Computed values

[GGA-PBEsol] anatase TiO2 co-doped with 1 Ca and 2 Ta on Ti sites per 16 formula units, lowest arrangement found, stress-free, space group P1, the ideal anatase cell's axes a ≤ b (remark: the same calculation in r2SCAN+rVV10 missed its lab check; the cell is polar, so this may be a frozen ferroelectric's response): ω_soft (E ∥ a) = 141 1/cm, soft phonon frequency for polarization along b = 200 1/cm, polar soft-mode frequency ω_SM along c = 295 1/cm, relative contribution of the soft mode to the lattice dielectric constant along a = 0.10, Δε_soft/ε_ion along b = 0.10, relative weight of the soft mode in the phonon part of the permittivity (E ∥ c) = 0.13
[LDA] rutile TiO2/GeO2 (001) superlattice, 1 and 3 cation planes in turn, stress-free, space group Cmmm, the ideal rutile cell's axes a ≤ b (remark: the same calculation in r2SCAN+rVV10 missed its lab check; undoped rutile TiO2 comes out much too soft): ω_soft (E ∥ a) = 122 1/cm, soft phonon frequency for polarization along b = 122 1/cm, polar soft-mode frequency ω_SM along c = 433 1/cm, relative contribution of the soft mode to the lattice dielectric constant along a = 0.28, Δε_soft/ε_ion along b = 0.28, relative weight of the soft mode in the phonon part of the permittivity (E ∥ c) = 0.84